Simulation summary

According to rev-vdW-DF2, decomposition of Al(C2H5)3F* to Al(C2H5)2F* + C2H5* on D0₂₃-structured (I4/mmm) ZrAl3(110) with Al termination (remark: this method puts whole depositions too far uphill) has a surface reaction energy ΔE, each adsorbate in its own cell of -0.41 eV.

According to DFT (r2SCAN), a Zn atom (bonded to 3 O and 1 H; to 4 O without the defect; 2.06 Å from the defect) at an O vacancy holding two H (charge +2; as one H on metal and a hydroxyl; the missing O was bonded to 1 Ga and 2 Zn; nearest metals Ga at 1.7 Å, Zn at 2.1 Å, Zn at 2.1 Å, Zn at 2.9 Å and Zn at 3.8 Å) in amorphous Ga-Zn-O with Ga:Zn = 1:1 (remark: not checked against measurements; a learned potential made the glass; without the cell's charged background, about 0.2 eV higher per unit of positive charge; with the core hole its sign may differ) has an initial-state Zn 1s core-level shift (CLS) from the mean Zn binding energy in the defect-free film of 1.12 eV and an initial-state Zn 1s core-level shift (CLS) from the same atom's binding energy in the pristine structure of 1.68 eV.

According to RPBE//rev-vdW-DF2, SiH2CH3 adsorbed on Si-terminated C54-TiSi2(111) precovered with 1.7 C6H6 per nm² (1.82 nm² cell) (remark: the same calculation in rev-vdW-DF2 missed its lab check on clean surfaces; the clean surface's cell may differ in width) has a shift in adsorption energy vs. the clean surface (positive if weaker) of 0.04 eV.

According to HSE06 on r²SCAN geometries, an O atom (bonded to 1 In and 2 Ga; 3.92 Å from the defect) (the lower in coupling of 2 such) at interstitial H (charge +1; as a hydroxyl; nearest metals Ga at 2.4 Å, Ga at 2.5 Å, Ga at 2.5 Å, Zn at 2.6 Å and In at 3.1 Å) in amorphous In-Ga-Zn-O (In:Ga:Zn = 1:3:2) (remark: such values missed their lab check; a learned potential made the glass) has a ¹⁷O quadrupole coupling constant (C_Q) of 5.11 MHz.

According to r²SCAN+rVV10, t-ZrO2 (space group P42/nmc) with 1.56% of the anion sites occupied by Se (unstrained Zr32O63Se supercell) (remark: this method missed its lab check) has a relative energy with respect to the ferroelectric Pca2_1 phase of 39.2 meV per formula unit.

According to HISS, a regular Si-O bond near the interface of SiO2 on Si0.75Ge0.25(001) strained to Si (0.6 Å into the Si0.75Ge0.25 from interface 1, total charge 0, reaction: Si-O + NH3 → Si-NH2 + H-O) (remark: one path at one site in one model; the bonds that change differ from those named; not checked against measurements) has a forward activation energy of 1.84 eV, a reverse activation energy of 0.31 eV and a reaction energy, ΔE of 1.53 eV.

According to DFT (r2SCAN), interstitial O in non-crystalline In-Zn oxide of metal ratio In:Zn = 2:1 (at a site where it rests at charge 0 as a peroxide ion, with O bonded to In at 2.16 Å, In at 2.36 Å, In at 2.43 Å, In at 2.57 Å, and O bonded to In at 2.20 Å, In at 2.31 Å, Fermi level at the conduction band minimum, against ½O2) (remark: a learned potential made the glass; not checked against measurements, and a related check on crystals missed; one site in one model; includes a lasting rearrangement of the glass) has a formation energy in charge state 0 of 0.75 eV.

According to DD-r²SCAN, the point defect Cu_{i} in α-aluminum(III) oxide (total magnetic moment 1 μB for q = +2 and 0 μB for q = +1) has a mass-weighted lattice relaxation ΔQ between the +2 and +1 charge states of 1.34 amu^½ Å and a peak atomic displacement for the +2/+1 charge-state pair of 0.15 Å.